Formula & Symmetry & Case & Functional & Remark & Result \\
\hline
(111) face of bare silver & - & ordered monolayer of the alkyne C10H18 (R-C≡CH → RCC* + ½ H2, R = octyl) & r2SCAN+rVV10 on rev-vdW-DF2 geometries & this kind of calculation missed its lab check & most stable coverage by energy per molecule (among 3.97, 4.63 and 5.56) 4.63 molecules/nm² \\
gas-phase oxidative addition of CH3CH2I to Ir(Me-amd)(CO)2, giving Ir(Me-amd)(C2H5)I(CO)2 & - & Me-amd: N,N'-dimethylacetamidinate & PW6B95-D3(BJ)//ωB97X-D3(BJ) & the same calculation in ωB97M-V missed its lab check on transition metals' reaction enthalpies; the path may end in a higher isomer of the product & enthalpy of reaction at 298 K -90.5 kJ/mol \\
AbC/BcA-stacked HfSSe over HfSe2 (Se, Hf and S planes from the bottom up) & - & bottom-up stacking notation, uppercase anions, strained into a commensurate 1×1 cell & HSE06 on r2SCAN+rVV10 geometries & not checked against measurements & calculated band-gap energy 1.09 eV \\
H at the fcc Cu Σ9 (114)[1-10] symmetric tilt GB & - & 1 solute atom per 1.08 nm² & DFT-PBEsol & the same calculation in r2SCAN missed its lab check & segregation energy from interstitial solution in bulk copper to the energetically most favourable site (negative if bound) -0.11 eV \\
β2(2×4) InAs (001) slab with an otherwise bare surface & - & reaction CH3* → CH3(g) (desorption of a radical) at a surface As atom, a neighbouring As bears nothing, the dimer is a top one, 2.96 nm² cell & HSE06-D3(BJ)//r2SCAN+rVV10 & not checked against measurements & desorption energy 1.66 eV \\
alpha-quartz SiO2 & P3221 & Bi on Si's site, charge 0, spin 1/2, about C1 symmetry, nucleus: Si with 4 O at 1.60 to 1.62 Å, 4.27 Å from the atom with the most spin & DD-PBE0 on HSE06 geometries & - & local spin population from Voronoi analysis 0.004 electrons \\
alpha-Ga2O3 & R-3c & Fe on Ga's site, charge +2, 3 unpaired electrons, no free-carrier scattering, averaged over directions & HSE06 (partly with r2SCAN force constants) + T-matrix and Boltzmann transport & the same calculation in r2SCAN missed its lab check on dopants that give free carriers; the defect's scattering is probably a little low; leaves out scattering by the defect's spin or reorientation & defect concentration for a 10% reduction in lattice thermal conductivity at 300 K 1.1e+20 cm^-3 \\
amorphous mixed oxide of indium, gallium and zinc in the atomic proportions 3:1:1 & - & O atom (bonded to 1 In, 1 Ga and 1 Zn at 1.84 to 2.12 Å), quenched, defect-free, sample ID 8 & r2SCAN with semicore states & such values missed their lab check; a learned potential made the glass & electric quadrupole coupling constant C_Q of the O-17 nucleus -3.27 MHz \\
HfZrO4 & P21, No. 4 & Ba_Hf defect, ordered alloy & DD-RSH-CAM & this charge state isn't settled & closest barium–oxygen distance, charge state +4 2.42 angstrom; Ba dopant offset from the lattice site at q = +4 0.58 angstrom; closest barium–oxygen distance, charge state +1 2.45 angstrom; Ba dopant offset from the lattice site at q = +1 0.40 angstrom; closest barium–oxygen distance, charge state 0 2.45 angstrom; Ba dopant offset from the lattice site at q = 0 0.44 angstrom \\
4H-SiC & P63mc, No. 186 & B_Si-Al_Si complex, 4H polytype, charge -1, spin 1/2, on the hexagonal site of Si and the quasi-cubic site of Si, about Cs symmetry, nucleus: C with 4 Si at 1.88 to 1.90 Å, 2.94 Å from the atom with the most spin, mean of 2 alike & r2SCAN on HSE06 geometries & - & local spin population from Voronoi analysis 0.048 electrons \\
CHNH(a) → HCN(a) + H(a) on RuAl(110)-Al/Ru & - & - & optB88-vdW//rev-vdW-DF2 & the same calculation in rev-vdW-DF2 missed its lab check & forward activation barrier from the adsorbed reactant 1.26 eV \\
diffusion of the pair of substitutional P and a vacancy on Si sites along the (112)[1-10] symmetric tilt grain boundary in C11b WSi2 & - & - & RPBE & not checked against measurements & energy change on moving the defect from bulk WSi2 to the boundary (negative if energetically favourable) -1.80 eV \\
NbAl3 & I4/mmm & D022 structure, in uniaxial strain normal to (110), lateral lattice held & DFT-r2SCAN & - & minimum eigenvalue of the acoustic tensor at 18% tensile strain 25.6 GPa \\
GaP & F-43m, No. 216 & Ni interstitial at the P-core 90° Shockley partial dislocation, Burgers vector 1/6⟨112⟩, line along ⟨110⟩, glide plane (111), core structure: glide set, with the double-period reconstruction, one defect per 15.4 Å of line & DFT-r2SCAN & - & nearest-neighbor distance of Ni in bulk, q = 0 2.26 angstrom; Löwdin atomic charge on Ni in the bulk (q = 0) 0.52 e; V_rel in bulk (charge state 0) 6.0 Å3 \\
amorphous Ga-Zn oxide (Ga:Zn = 5:1) & - & O atom (bonded to 2 Ga and 1 Zn; to 2 Ga and 2 Zn without the defect; 2.49 Å from the defect) at an O vacancy holding one H (charge +1; as H on metal; the missing O was bonded to 3 Ga; nearest metals Ga at 1.6 Å, Ga at 2.0 Å, Ga at 3.0 Å, Ga at 3.1 Å and Zn at 3.3 Å) & LAK on r2SCAN geometries & such values missed their lab check; a learned potential made the glass; includes a lasting rearrangement of the glass & electric quadrupole coupling constant C_Q of the O-17 nucleus 4.62 MHz \\
(Zn, Ti) co-doped layered hexagonal Al0.75Sc0.25N with 8.33% Zn and 8.33% Ti on the cation sites, layers held flat & - & cell and ions relaxed to zero stress, single Al28Sc12Ti4Zn4N48 SQS cell & DFT (LDA) & not checked against measurements & a-axis lattice constant 3.395 angstrom; lattice parameter c 4.251 angstrom \\
N-containing O vacancy near the interface of Al2O3 on an As-terminated GaAs(001) surface & - & 1.8 Å inside the amorphous Al2O3 layer from interface 1, the top As-terminated (001) GaAs face & DFT-HSE06 & one site in one model & net spin moment, q = -1 0.00 μB; nearest-neighbor distance of the N atom, to Al, charge state -1 1.792 angstrom; atomic charge of N in the intrinsic atomic orbital basis, charge state -1 -1.16 e \\
amorphous mixed oxide of indium, gallium and zinc in the atomic proportions 2:1:3 & - & 36 Zn atoms, quenched, defect-free, sample ID 4 & r2SCAN with semicore states & such values missed their lab check; a learned potential made the glass & all-site mean magnitude of C_Q (eQV_zz/h) for ⁶⁷Zn 19.6 MHz; site-averaged magnitude of the ⁶⁷Zn NMR quadrupolar coupling C_Q (28 sites with 4 O in the first coordination shell) 19.9 MHz; site-averaged magnitude of the ⁶⁷Zn NMR quadrupolar coupling C_Q (8 sites with 5 O in the first coordination shell) 18.7 MHz \\
zinc-blende SiGe & F-43m & Ni on Si's site, an ordered alloy, charge +1, spin 1/2, about C3v symmetry & r2SCAN on HSE06 geometries & sensitive to the k-mesh & sum of Ge atomic spin populations 0.34 electrons; sum of Ni atomic spin populations 0.47 electrons; sum of Si atomic spin populations 0.20 electrons \\
clean rutile GeO2(110) slab & - & ordered monolayer of the phosphonic acid C4H11O3P (R-PO(OH)2 → RPO3H* + H*, R = butyl, H* on a surface anion), 2.8 molecules/nm², 1 per cell & optB88-vdW on rev-vdW-DF2 geometries & this kind of calculation missed its lab check; sensitive to the slab's thickness; such changes were mostly too negative & work function shift ΔΦ on coating (vacuum-level step, excluding band bending) -2.36 eV \\
monoclinic HfO2(010) between Pt(111) electrodes & - & Hf atom (bonded to 4 O at 1.97 to 2.08 Å, 1 Pt at 2.67 Å and 1 N at 2.74 Å; bonded to the added N; 2.5 Å into the monoclinic HfO2(010) from the electrode's outer plane) at interstitial N (1.2 Å outside the electrode's outer plane) in a stack & PBEsol ΔSCF on r2SCAN geometries & atoms' shifts narrowly missed their lab check; one small model of the interface; the oxide's binding energies are probably too high & ΔBE (Hf 4f, Fermi-referenced solid minus vacuum-referenced HfF4 gas) -9.23 eV \\
a-InGaO (In:Ga = 1:5) & - & Ga atom (bonded to 4 O at 1.80 to 1.86 Å), quenched, defect-free, sample ID 3 & LAK on r2SCAN geometries & such values missed their lab check; a learned potential made the glass & nuclear quadrupole coupling constant C_Q of ⁷¹Ga 10.0 MHz \\
CdS & F-43m, No. 216 & tensile loading in the [110] direction, uniaxial stress state & HSE06 on r2SCAN geometries & the same calculation in r2SCAN missed its lab check & ideal tensile strength estimated at the r2SCAN peak strain 6.90 GPa \\
HfSiO4 & I41/amd & N on O's site next to Si on Hf's site, in its lowest form at each charge & DD-r2SCAN & not checked against measurements & lowest principal value of the defect elastic dipole, q = +1, Fermi energy at the valence-band maximum (expansion positive) -21.4 eV; intermediate principal component of the defect elastic dipole in charge state +1, Fermi energy at the valence-band maximum, positive for a defect that expands the host -16.9 eV; highest principal component of the elastic dipole tensor, P_max (charge state +1, Fermi level at the valence band maximum, positive for expansion of the host) -1.3 eV \\
the gas-phase protolysis Al(N(CH3)2)3 + CH3SH → Al(N(CH3)2)2(CH3S) + HN(CH3)2 & - & - & PW6B95-D3(BJ)//ωB97X-D3(BJ) & the same calculation in ωB97M-V missed its lab check on activation energies & enthalpy of activation at 298 K (singlet pathway, from separated reactants) -17.1 kJ/mol \\
Ni–ligand bond scission in Ni(CH3N(CH2)CH2CH2N(CH3)CH3)* forming Ni* and CH3N(CH2)CH2CH2N(CH3)CH3* on Ni2Al3(10-11) with Al termination & - & - & r2SCAN+rVV10//rev-vdW-DF2 & the same calculation in rev-vdW-DF2 missed its lab check; the surface itself rearranges & forward activation barrier from the adsorbed reactant 1.20 eV \\
clean (110) surface of molybdenum & - & Al atom (in CH3Al; bonded to C, and to 4 Mo of the surface) of reacted AlMeCl2 (split into CH3Al (on Mo) and 2 × Cl (on Mo)), adsorbate coverage of 0.89 per nm² & r2SCAN ΔSCF on r2SCAN+rVV10 geometries & its lab check passed, but had no case like this; its calibration, in a metal, may not carry over; other products may be lower & Al 2p3/2 core-level binding energy (CLBE, Fermi-level reference, aligned to one measured peak) 71.93 eV \\
the reaction Si3H8* → SiH3SiHSiH3* + H* on Si-terminated Mo3Si(110) precovered with 8.9 Cl per nm² & - & 1.35 nm² cell & optB88-vdW//rev-vdW-DF2 & not checked against measurements; the layer rearranges into a higher form than its reference, and a lower one may exist & energy of reaction with all species adsorbed separately 0.74 eV \\
HfB2 & P6/mmm & dissolved La, rich limits set by the pure elements or spontaneous vacancies, ignoring other compounds & RPBE on r2SCAN geometries & the same calculation in r2SCAN missed its lab check; may not be converged with the cell's size; this route is in doubt & Hf-rich equilibrium activation enthalpy of diffusion via V_Hf, with its most stable site as the zero of energy 10.41 eV; equilibrium activation energy for diffusion by the Hf vacancy mechanism, relative to its most stable site (B-rich limit) 7.48 eV \\
clean (110) surface of tantalum & - & C atom (bonded to 2 H, C and S) of intact adsorbed EtSH, adsorbate coverage of 0.81 per nm² & RPBE ΔSCF on r2SCAN+rVV10 geometries & not checked against measurements; at best metastable, as a reacted form is lower & core-level C 1s binding-energy shift (relative to C bonded to 2 H, C and S in gaseous EtSH, after adding the adsorbate-free surface's work function) -1.91 eV \\
2×1-reconstructed Si(001) with all other surface sites terminated by Cl & - & reaction Si3H8(g) → Si3H7* + H* (dissociative adsorption) at the two atoms of one dimer (bare Si and bare Si), lateral cell size 2.36 nm² & r2SCAN+rVV10 & - & length of the new Si-Si bond in the product 2.36 Å; length of the newly formed H–Si bond in the product 1.49 angstrom \\
oxygen interstitial (O_i) in a-In-Ga-Zn-O with In:Ga:Zn = 2:1:1 & - & - & DFT-HSE06 & a learned potential made the glass; not checked against measurements, and a related check on crystals missed & standard deviation across defect sites of the 0/-2 thermodynamic transition level measured from the valence band edge 0.18 eV \\